DFT results

1. TiMo₅ (Cmmm), on the lattice of VMo5: HSE06 near-Fermi-level density of states (DOS, window half-width ≈ 0.2 eV) 0.361 states/eV per atom
2. MgZnSSe (P4̄m2), +3% biaxial strain in the (001) plane, other dimensions held: r2SCAN+D4 strain energy 16.22 meV atom⁻¹, average in-plane stress (tensile positive) 3.620 GPa
3. Al2BP3 (I-4m2): PET-OMAD-S (machine-learned potential) C44 65.56 GPa, Poisson's ratio (Voigt–Reuss–Hill average) 0.271, Vickers hardness predicted by an empirical model 8.250 GPa, longitudinal wave velocity of the polycrystalline aggregate 8.286 km/s, shear sound speed (polycrystalline) 4.642 km/s, Debye temperature derived from elastic moduli 595.8 K
4. LiCuIn2Te4 (I-42m): TM computed band gap E_g 0.61 eV
5. La₃N₂Se (C2/m): MACE-MPA-0 (machine-learned potential) maximum phonon frequency at Γ (simulation cell) 307.4 cm⁻¹
6. molybdenum borocarbide (Mo₂BC) (Amm2): HSE06 formation energy from the elements 0.09 eV/atom
7. Cd₂SbI (I4̄2d): HSE06 volume 38.5 Å3/atom
8. Be₃CdS₂Se₂ (R3m): r2SCAN (remark: without LO-TO splitting) maximum zone-center phonon frequency (no LO-TO splitting) 618 cm⁻¹
9. lead chloride (PbCl₂) (P2₁/m), +1.5% biaxial strain in the (100) plane, other dimensions held: SevenNet-l3i5 (machine-learned potential) strain energy 2.046 meV atom⁻¹, average in-plane stress (tensile positive) 0.680 GPa
10. Ti₂RuMoC₄ (P2/m): PET-MAD-S 1.6 (machine-learned potential) formation energy from the elements -0.36 eV/atom
11. zinc telluride (ZnTe) (F4̄3m), +4.5% shear strain between [110] and [001]: bond-order (force field) strain energy 4.526 meV atom⁻¹, stress in shear 1.163 GPa
12. CsNaMgSe2 (I-4m2): r2SCAN volume 30.6 Å3/atom